{"formula": "BaZnBe₂O₄", "sg": "#190", "xc": "r2SCAN", "CBM effective mass [m0]": 0.59}
{"formula": "ZrSi2O6", "sg": "C2/c", "xc": "HSE06 with spin-orbit coupling where it matters, over all directions", "CBM effective mass [m0]": 6.81}
{"formula": "Ba2ZnO3", "sg": "C2/c", "xc": "r²SCAN, without spin-orbit coupling, over all directions", "CBM effective mass [m0]": 0.39}
{"formula": "chalcopyrite BeSiAs2", "sg": "I-42d", "xc": "r²SCAN, without spin-orbit coupling, over all directions", "CBM effective mass [m0]": 0.34}
{"formula": "Gd₃GaO₆", "sg": "#36", "case": "carriers: electrons", "xc": "HSE06 with spin-orbit coupling where it matters, over all directions", "remark": "without spin-orbit coupling", "CBM effective mass [m0]": 0.47}
{"formula": "Sr₃PdSb₂", "sg": "#62", "case": "carriers: electrons", "xc": "HSE06 with spin-orbit coupling where it matters, over all directions", "CBM effective mass [m0]": 0.64}
{"formula": "Hf(CN₂)₂", "sg": "#60", "xc": "r²SCAN, without spin-orbit coupling, over all directions", "CBM effective mass [m0]": 1.11}
{"formula": "Sr₂MgTeO₆", "sg": "#12", "xc": "HSE06 with spin-orbit coupling where it matters, over all directions", "CBM effective mass [m0]": 0.43}
{"formula": "orthorhombic SrSnO₃", "sg": "#62", "xc": "r²SCAN, without spin-orbit coupling, over all directions", "CBM effective mass [m0]": 0.37}
{"formula": "antiperovskite Ca3BiN", "sg": "Pm-3m", "xc": "r²SCAN+rVV10", "CBM effective mass [m0]": 0.27}
{"formula": "cubic double perovskite Pb₂MgWO₆", "xc": "HSE06 with spin-orbit coupling where it matters, over all directions", "CBM effective mass [m0]": 0.72}
{"formula": "Aurivillius-phase SrBi₂Ta₂O₉", "sg": "#36", "xc": "r²SCAN+rVV10", "CBM effective mass [m0]": 0.55}
{"formula": "CuMgInTe3", "sg": "C2221", "xc": "r²SCAN+rVV10", "CBM effective mass [m0]": 0.13}
{"formula": "Ruddlesden-Popper SrHo₂Al₂O₇", "xc": "HSE06 with spin-orbit coupling where it matters, over all directions", "remark": "without spin-orbit coupling", "CBM effective mass [m0]": 0.57}
{"formula": "HgTl₂O", "sg": "#160", "xc": "r²SCAN, over all directions", "CBM effective mass [m0]": 0.18}
{"formula": "alpha-SrCN2", "sg": "Pnma", "xc": "r²SCAN+rVV10, without spin-orbit coupling, over all directions", "CBM effective mass [m0]": 0.65}
{"formula": "Sr₂CdZnS₄", "sg": "#121", "xc": "r²SCAN, without spin-orbit coupling, over all directions", "CBM effective mass [m0]": 0.27}
{"formula": "perovskite TlCrO₃", "xc": "r²SCAN+U+rVV10, without spin-orbit coupling, over all directions", "CBM effective mass [m0]": 0.38}
{"formula": "Ge₃TeSe₂", "sg": "#156", "xc": "r²SCAN, over all directions", "CBM effective mass [m0]": 0.21}
{"formula": "Mg₂GaPN₄", "sg": "#7", "xc": "r²SCAN+rVV10", "CBM effective mass [m0]": 0.35}
{"formula": "tetragonal SrMoO₄", "xc": "HSE06 with spin-orbit coupling where it matters, over all directions", "CBM effective mass [m0]": 2.58}
{"formula": "Zn2PN3", "sg": "Cmc21", "xc": "HSE06 with spin-orbit coupling where it matters, over all directions", "CBM effective mass [m0]": 0.35}
{"formula": "In₂AsP", "sg": "#115", "case": "carriers: electrons", "xc": "HSE06 with spin-orbit coupling where it matters, over all directions", "CBM effective mass [m0]": 0.06}
{"formula": "In2S3", "sg": "I41/amd", "xc": "r²SCAN, without spin-orbit coupling, over all directions", "CBM effective mass [m0]": 0.20}